Simulation summary

Al11O15N (P1), N on Al's site, site 1a at 0.52 0.24 0.86, in the growth that favours it most by r2SCAN with HSE06 band edges (remark: further charges may be stable) => formation energy with Fermi level in mid gap 7.76 eV